α-Al2O3 [R-3c], interstitial Al, net spin 0 μB at charge -1 and 1 μB at charge -2, in a metastable form at charge -1
functional: r²SCAN
remark: a lower electronic state was found; from an extrapolated curve; such values missed their lab check
reorganisation energy λ for q = -2, starting at the q = -1 equilibrium geometry: 2.42 eV
Huang–Rhys factor in charge state -2, starting from the geometry of charge state -1: 42

In-Ga-Zn oxide (amorphous, 1:2:1 metal atomic ratio), Ga atom (bonded to 4 O at 1.83 to 1.90 Å), defect-free quenched configuration #5
functional: HSE06 on r2SCAN geometries
remark: such values missed their lab check; a learned potential made the glass
quadrupole interaction constant C_Q of the ⁷¹Ga nucleus: 13.0 MHz

In-Ga-Zn oxide (amorphous, 2:1:2 metal atomic ratio), O atom (of a hydroxyl; neighbours Zn at 1.96 Å (which has 4 O), Zn at 2.01 Å (4 O), In at 2.28 Å (6 O); H at 0.981 Å; 0.98 Å from the defect) at interstitial H (charge +1; as a hydroxyl; nearest metals Zn at 2.5 Å, Zn at 2.5 Å, Ga at 2.5 Å, In at 2.7 Å and In at 3.2 Å), 1 eV line broadening, absolute energy scale set by the measured peak of ZnO
functional: LAK with a full core hole on r2SCAN geometries
remark: not checked against measurements; a learned potential made the glass
O K-edge XANES peak cross-section (only peak): 1.62 Mb

orthorhombic dimolybdenum carbide [Pbcn], iron on the carbon site (FeC)
functional: r²SCAN
remark: not checked against measurements
solution energy of Fe relative to bulk Fe and diamond: 4.40 eV

Cl_i in a-Ga-Zn-O (Ga:Zn = 1:1), relative to ½Cl2 with EF at the conduction band minimum, for a site whose q = -1 configuration is chloride, Cl bridging two Zn atoms at 2.39 and 2.41 Å
functional: r²SCAN
remark: a learned potential made the glass; not checked against measurements; one site in one model
energy of formation for charge state -1: -1.75 eV

bilayer of GaSe-type GaInS2 (S-Ga-In-S from the bottom) on ZrS2 in AbC AccA stacking, site letters run upward, cations lowercase and anions uppercase, layers constrained to equal in-plane lattice constants
functional: optB86b-vdW
remark: not checked against measurements
distance from the top atomic plane of the lower layer to the bottom atomic plane of the upper layer: 3.014 Å
change in electrostatic potential from the bottom vacuum to the top vacuum: -367.6 mV
interlayer shear mode frequency in the rigid-layer approximation: 17.3 cm^-1
interlayer breathing mode of rigid layers: 35.1 cm^-1

interstitial H near the interface of HfSiO4 on Si(001), 0.1 Å into the Si from interface 2, the lower (001) face of Si against HfSiO4, bonded to 1 O at charge +1, bonded to 1 Si at charge -1
functional: HISS
remark: one site in one model; its rebonding leaves an atom further out short of a bond; the same calculation in HSE06 missed its lab check
defect level (+1/-1) above EV of silicon: 0.99 eV

rearranged form of bare monoclinic HfO2(001), then modified (O replaced by S: 0.9 per nm²), recoil ejection of S from the surface, kick along the outward normal to the S atom, which has 3 S-Hf bonds to the surface and is outermost, 1.06 nm² cell at 0 K, one trajectory after a recoil of 8.566 eV
functional: r2SCAN molecular dynamics
increase in potential energy at t = 7.62 fs: 0.78 eV
increase in potential energy at t = 15.91 fs: 2.55 eV
increase in potential energy at t = 23.9 fs: 4.19 eV
increase in potential energy at t = 35.81 fs: 5.95 eV
increase in potential energy at t = 51.76 fs: 6.91 eV
increase in potential energy at t = 69.76 fs: 7.35 eV

extra hydrogen atom in an interstitial position near the boundary between HfO2/SiO2 and the (001) face of Si0.75Ge0.25 strained to match silicon, 0.1 Å into the Si0.75Ge0.25 from interface 1, the upper (001) face of Si0.75Ge0.25 against SiO2, bonded to 1 Ge + 1 Si at charge +1, bonded to 1 Si at charge -1
functional: HSE06
remark: one site in one model
total spin magnetization in charge state -1: 0.00 μ_B
nearest-neighbour distance of the H atom (H–Si), q = -1: 1.545 Å
IAO charge of the H atom, charge state -1: -0.22 e

AlH2Cl adsorbate on Ni2Al3(10-11), Al-terminated
functional: detailed balance with unit sticking on optB88-vdW//rev-vdW-DF2
remark: the same calculation in rev-vdW-DF2 missed its lab check on binding energies
log₁₀ of the desorption rate coefficient in s⁻¹ at 200 °C: -7.5
log₁₀ of the desorption rate coefficient in s⁻¹ at 300 °C: -3.3
log₁₀ of the desorption rate coefficient in s⁻¹ at 400 °C: -0.4

isolated GaN(110) slab of 10 cation planes built from the B1 (Fm-3m) phase, (2×2) surface cell of 50 Å², 5 H2O adsorbed per side
functional: r2SCAN+rVV10
remark: not checked against measurements
layer-averaged bond length for cation layer 1 (layer 1 outermost, both faces averaged): 1.968 Å
layer-averaged bond length for cation layer 2 (layer 1 outermost, both faces averaged): 2.022 Å
layer-averaged bond length for cation layer 3 (layer 1 outermost, both faces averaged): 2.090 Å
layer-averaged bond length for cation layer 4 (layer 1 outermost, both faces averaged): 2.100 Å
layer-averaged bond length for cation layer 5 (layer 1 outermost, both faces averaged): 2.107 Å

In-Zn-O in the amorphous phase (In:Zn at. ratio 1:2), O atom (bonded to 1 In and 3 Zn; 2.90 Å from the defect) at an O vacancy with one H 4.2 Å away (charge -1; as H on metal; the missing O was bonded to 2 In and 2 Zn; the metals nearest to the vacant site are In at 1.6 Å, Zn at 2.0 Å, Zn at 2.5 Å, In at 3.1 Å and Zn at 3.3 Å)
functional: r²SCAN
remark: such values missed their lab check; a learned potential made the glass; it may ionize in a larger cell; metals trap two of the electrons, and in HSE06 such forms are almost never as stable as charge +1
C_Q(¹⁷O): 3.72 MHz
η (EFG): 0.86

chd* → cyclo[CH2CHCHCHCHCH]* + H* on the (111) facet of Ir precovered with 5.8 CO per square nanometre, 1.03 nm² cell, chd: 1,3-cyclohexadiene
functional: rev-vdW-DF2
remark: this method missed its lab check on clean surfaces' barriers; the layer rearranges into a higher form than its reference, and a lower one may exist
activation energy (Ea) relative to the adsorbed reactant state: 0.59 eV
change in transition-state energy from the clean surface, with both energies relative to the gas: 0.84 eV

Ga3AlP4 [P-43m], Bi on Al's site, an ordered alloy
functional: HSE06
ZPL position for hole capture by a center of charge 0: 1.23 eV
Franck-Condon shift dFC for capture of a hole by a center of charge 0: 0.14 eV
average phonon energy ⟨ħω⟩ for hole trapping at a defect of charge 0: 37 meV
lower bound on the Huang–Rhys factor S for hole capture in charge state 0: 3.7
classical activation energy for non-radiative capture of a hole by the defect with charge 0: 2.20 eV
free-to-bound emission peak (radiative hole capture, initial q = 0): 1.09 eV

the reaction CH3CHCHC* → CH2CHCHC* + H* on Si/Ti-terminated C54-TiSi2(131) (axes a < b < c)
functional: rev-vdW-DF2
remark: this method missed its lab check
activation energy (Ea) relative to the adsorbed reactant state: 0.60 eV

cuprite (cuprous oxide), nitrogen on the oxygen site (NO), total spin moment of 2 μB in the +1 charge state and 1 μB in the 0 charge state
functional: HSE06
remark: such barriers missed their lab check, and real ones can be far lower
classical hole trapping barrier from configuration-coordinate potential energy curves, defect charge 0 before capture: 0.01 eV
hole capture barrier from Marcus theory (initial charge state 0): 0.01 eV